Calculated properties

Within PET-OMAD-S (machine-learned potential), InSr (P6<sub>3</sub>/mmc) is found to have an atomic volume of 39.7 A^3/atom.
Within EAM (force field), WNi4Al3 (I4/mmm) (+1% uniaxial strain along [001]) is found to have an atomic volume of 13.7 A^3/atom.
Within hybrid DFT (HSE06), Zn<sub>2</sub>MgSe<sub>2</sub>Te (P3m1) is found to have an atomic volume of 26.2 A^3/atom.
Within SG4, ZnCo<sub>2</sub>Sc<sub>2</sub> (Immm) is found to have an atomic volume of 15.2 A^3/atom.
ZrHf<sub>2</sub>Pb<sub>2</sub>O<sub>8</sub> (C2/m) (at 10 GPa) was studied in DFT (r2SCAN), where its atomic volume equals 14.4 A^3/atom.
Within DFT (r2SCAN), AgLaO<sub>2</sub> (P6<sub>3</sub>/mmc) is found to have an atomic volume of 19.4 A^3/atom.
ordered AgAlS<sub>0.5</sub>Te<sub>1.5</sub> (Pc) (ordered P1 structure with 42% unlike-atom pairs) was studied in DFT-PBEsol, where its atomic volume equals 27.4 A^3/atom.
HfSe<sub>3</sub> (P2<sub>1</sub>/m) (+1.5% [010] uniaxial strain) was studied in rev-vdW-DF2, where its atomic volume equals 23.6 A^3/atom.